Calculated properties

Crystal	System	Theory	Remark	ΔE_rxn for the same dissociation from isolated reactants to the lowest-energy product located (not necessarily the bonding shown in the equation) [eV]
clean (101) surface of anatase TiO2	etch step *TiF2 + HF(g) → *TiF2-F + H (on 1 O) (HF splitting its H-F bond; once the site has reacted with 2 HF), 1.16 nm² surface cell	HSE06-D3(BJ)//r2SCAN+rVV10	not checked against measurements; other bonds change too	-1.14
a-HfO2 surface, OH coverage 6.7 nm⁻²	etch step HF(g) → F (on 1 Hf) + H (on 1 O) (HF splitting its H-F bond, starting over Hf and O), 1.19 nm² surface cell	ωB97M-V//r2SCAN+rVV10	not checked against measurements; one patch of a glass that a learned potential made; other bonds change too	-1.06
a-InGaZnO4 surface, OH coverage 6.9 nm⁻²	etch step HCl(g) → Cl (on 1 Ga) + H (on 1 O) (HCl splitting its H-Cl bond, starting over Zn and O), 1.16 nm² surface cell	rev-vdW-DF2//r2SCAN+rVV10	not checked against measurements; one patch of a glass that a learned potential made; other bonds change too; the surface is metastable, as it has a lower form	-1.55